Calculated properties

Crystal  Symmetry  Case  Method  Remark  Result  experiment
Al4PSbAs2  Cm  -  HSE06@PBE  -  calculated band gap 1.55 eV  -
hexagonal tungsten disilicide(0001) surface  #180  6.6 Å slab  GGA-PBEsol  -  work function 4.39 eV  WSi2 (I4/mmm): work function = 4.7 eV (approximate mid-value of reported values)
GeSb2Se4  #160  -  rev-vdW-DF2  -  calculated smallest direct gap 0.338 eV  -
B4 magnesium selenide(10-10) surface  -  3.7 Å slab  DFT-LDA  doubtful: it includes the strain energy of another functional's geometry  surface energy 0.50 J/m2  -
NbAlN2(11-20) surface  #166  8.7 Å slab  DFT-LDA  -  density of states within about 0.2 eV of the Fermi level 0.206 states/eV per atom  -
Co3Ir3MoTi  #6  -  GGA-PBE  -  formation energy -0.35 eV/atom  -
LaPt2Si2  P4/nmm  (100) surface, 6.5 Å film  PET-OMat-S (machine-learned potential)  -  surface energy 1.11 J/m2  -
HfIr3  Pm-3m  neutral Hf vacancy, 32-atom cell  r²SCAN  -  mean outward shift of the defect site's first shell of neighbours -0.079 Å; largest shift of a host atom 0.079 Å  -